orthorhombic K$_2$Pd$_2$CoS$_4$ (No. 69) was studied in DFT (PBEsol), where its near-Fermi-level density of states (DOS, window half-width ≈ 0.2 eV) equals 0.336 states/eV per atom, its spin polarisation in the vicinity of the Fermi level equals -99.19 %, its Voigt–Reuss–Hill shear modulus equals 8.12 GPa, its E$_{VRH}$ equals 22.23 GPa, its maximum atom-resolved spin moment equals 0.916 μ_B and its ν (Hill average) equals 0.369.

Within HSE06 hybrid DFT, the (100) surface of SrRuP (P4/nmm) (8.0 Å film) is found to have a near-Fermi-level density of states (DOS, window half-width ≈ 0.2 eV) of 0.541 states/eV per atom.

Within optB88-vdW, Sr4Ca3 (I4/mmm) is found to have a near-Fermi-level density of states (DOS, window half-width ≈ 0.2 eV) of 1.436 states/eV per atom.

The (001) surface of SrRhAs (P213) (6.5 Å film) was studied in r2SCAN meta-GGA, where its near-Fermi-level density of states (DOS, window half-width ≈ 0.2 eV) equals 0.589 states/eV per atom.

A slab model of the (100) surface of Zr$_2$PdH$_2$ (roughly 8 Å in thickness, outermost H sites occupied by Br) was studied in HSE06 hybrid DFT, where its near-Fermi-level density of states (DOS, window half-width ≈ 0.2 eV) equals 0.502 states/eV per atom.

the hexagonal Hf$_3$Zr$_3$GaBi$_2$(10$\bar{1}$0) surface (No. 189) (19.7 Å thick film) was studied in HSE06 hybrid DFT, where its near-Fermi-level density of states (DOS, window half-width ≈ 0.2 eV) equals 0.518 states/eV per atom.

the monoclinic VPt$_3$(001) surface (No. 11) (8.9 Å thick film) was studied in r2SCAN meta-GGA (remark: doubtful), where its near-Fermi-level density of states (DOS, window half-width ≈ 0.2 eV) equals 0.894 states/eV per atom, its spin polarisation in the vicinity of the Fermi level equals 20.62 % and its maximum atom-resolved spin moment equals 1.624 μ_B.

Within optB88-vdW, the tetragonal ScAuAg(100) surface (No. 129) (8.8 Å thick film) is found to have a near-Fermi-level density of states (DOS, window half-width ≈ 0.2 eV) of 0.613 states/eV per atom.

Within DFT (PBEsol), tetragonal Fe$_2$PtPdNi$_2$ (No. 123) is found to have a near-Fermi-level density of states (DOS, window half-width ≈ 0.2 eV) of 1.086 states/eV per atom, a spin polarisation in the vicinity of the Fermi level of -58.89 % and a maximum atom-resolved spin moment of 2.824 μ_B.

Within TM, tetragonal Mg$_5$Sc$_4$ (No. 139) is found to have a near-Fermi-level density of states (DOS, window half-width ≈ 0.2 eV) of 1.133 states/eV per atom.

the tetragonal IrAuSn$_4$(101) surface (No. 123) (15.0 Å thick film) was studied in OFR2, where its near-Fermi-level density of states (DOS, window half-width ≈ 0.2 eV) equals 0.413 states/eV per atom.

the orthorhombic Mg$_5$Pt$_6$In(001) surface (No. 71) (12.5 Å thick film) was studied in DFT-LDA, where its near-Fermi-level density of states (DOS, window half-width ≈ 0.2 eV) equals 0.373 states/eV per atom.

Within r2SCAN meta-GGA, the tetragonal MgLa$_2$(110) surface (No. 123) (10.6 Å thick film) is found to have a near-Fermi-level density of states (DOS, window half-width ≈ 0.2 eV) of 1.297 states/eV per atom.

Within r2SCAN meta-GGA, the tetragonal YCo$_2$Si$_2$(100) surface (No. 139) (7.7 Å thick film) is found to have a near-Fermi-level density of states (DOS, window half-width ≈ 0.2 eV) of 0.758 states/eV per atom.

Within WC, the (110) surface of Mg2AuAg (Fm-3m) (13.9 Å film) is found to have a near-Fermi-level density of states (DOS, window half-width ≈ 0.2 eV) of 0.327 states/eV per atom.

The (110) surface of Ti2TaMn3 (P4/mmm) (4.2 Å film) was studied in DFT (PBEsol), where its near-Fermi-level density of states (DOS, window half-width ≈ 0.2 eV) equals 1.410 states/eV per atom.

Within HSE06 hybrid DFT, tetragonal HfPt$_7$ (No. 139) is found to have a near-Fermi-level density of states (DOS, window half-width ≈ 0.2 eV) of 0.666 states/eV per atom.

Within HSE12s, the orthorhombic V$_5$Al(100) surface (No. 65) (6.4 Å thick film) is found to have a near-Fermi-level density of states (DOS, window half-width ≈ 0.2 eV) of 0.928 states/eV per atom.

The (100) surface of Pd2Au3In8 (Cmmm) (9.2 Å film) was studied in r2SCAN meta-GGA, where its near-Fermi-level density of states (DOS, window half-width ≈ 0.2 eV) equals 0.397 states/eV per atom.

the monoclinic Ti$_2$Ru$_5$Al$_3$(110) surface (No. 10) (8.3 Å thick film) was studied in DFT (PBEsol), where its near-Fermi-level density of states (DOS, window half-width ≈ 0.2 eV) equals 0.738 states/eV per atom.

the orthorhombic Hf$_2$Zr$_3$Rh$_3$(010) surface (No. 71) (11.7 Å thick film) was studied in HSE06 hybrid DFT, where its near-Fermi-level density of states (DOS, window half-width ≈ 0.2 eV) equals 0.628 states/eV per atom.

Within DFT-LDA, the (10-11) surface of Ir3Co2 (R-3m) (9.2 Å film) is found to have a near-Fermi-level density of states (DOS, window half-width ≈ 0.2 eV) of 1.559 states/eV per atom, a spin polarisation in the vicinity of the Fermi level of -20.42 % and a maximum atom-resolved spin moment of 1.657 μ_B.

The (110) surface of ZrV4Ru5 (P4/mmm) (8.4 Å film) was studied in HSE06 hybrid DFT, where its near-Fermi-level density of states (DOS, window half-width ≈ 0.2 eV) equals 0.481 states/eV per atom.

Within r2SCAN meta-GGA, the rhombohedral ScZr$_3$Ru$_4$(10$\bar{1}$0) surface (No. 166) (5.3 Å thick film) is found to have a near-Fermi-level density of states (DOS, window half-width ≈ 0.2 eV) of 0.832 states/eV per atom.